DFT results

[r²SCAN on r²SCAN+rVV10 geometries] fluorinated m-HfO2(-111) slab with 18.3 F atoms per nm² of surface, surface Hf atom (bonded to 3 O and 4 F, and to S of the adsorbate; 2.1 Å below the adsorbate-free surface's top heavy atom) beside intact adsorbed BuSH, coverage 0.76 per nm² (remark: the surface is metastable, as it has a lower form; a bond of the surface opens; less sure, as electrons probably drifted into a level that the hole pulls down): Bader atomic charge q(Hf) in the core-hole final state, hole charge counted = 2.78 e